Simulation summary

Crystal; System; Theory; Remark; Result
HNEt2 adsorbed on α-cristobalite SiO2(101) with 4.9 single silanols per nm²; undissociated, 0.61 molecules/nm²; rev-vdW-DF2//r²SCAN+rVV10; "the same calculation in r2SCAN+rVV10 missed its lab check; at best metastable, as a reacted form is lower in r2SCAN+rVV10"; E_slab+ads − E_slab − E_ads,free -0.93 eV
iPrOH adsorbed on Si(100)-(2×1), with one OH and one H on each dimer, and every OH on the same side of the row; undissociated, 0.85 molecules/nm²; RPBE-D3//r²SCAN+rVV10; not checked against measurements; E_slab+ads − E_slab − E_ads,free -0.75 eV
benzaldehyde adsorbed on Ru(0001), with a full layer of H in fcc hollows; undissociated, 0.99 molecules/nm²; rev-vdW-DF2; not checked against measurements; E_slab+ads − E_slab − E_ads,free -0.58 eV
Ru(EtCp)2 adsorbed on a free monolayer of MoS2; coverage 0.72 per nm², intact; RPBE-D3//r²SCAN+rVV10; not checked against measurements; E_slab+ads − E_slab − E_ads,free -0.80 eV
adsorbed SO2 on amorphous HfO2 at an OH coverage of 6.7 groups per nm²; undissociated, 0.84 molecules/nm²; HSE06-D3//r²SCAN+rVV10; "not checked against measurements; distant slab atoms move, so it may depend on the cell's size; one small patch, and a learned potential made the glass"; E_slab+ads − E_slab − E_ads,free -1.30 eV
CH3CH2OH on Br-precovered Mo(110) (5.3 Br/nm²); A = 1.12 nm²; RPBE//rev-vdW-DF2; "the same calculation in rev-vdW-DF2 missed its lab check on clean surfaces; the layer rearranges into a higher form than its reference, and a lower one may exist"; "chemisorption or physisorption energy (negative if bound) 0.03 eV; shift in adsorption energy vs. the clean surface (positive if weaker) 0.17 eV"
H2O2 adsorbed on β-Si3N4(0001) with 6.0 NH2 and 6.0 NH per nm²; coverage 0.67 per nm², intact; RPBE-D3//r²SCAN+rVV10; not checked against measurements; E_slab+ads − E_slab − E_ads,free -0.65 eV
TaF5 adsorbed on fluorinated α-Al2O3(0001), with 15.3 bridging F per nm²; coverage 0.73 per nm², intact; r²SCAN+rVV10; "not checked against measurements; counts from the monomer, though the vapour can be largely dimers"; E_slab+ads − E_slab − E_ads,free -0.37 eV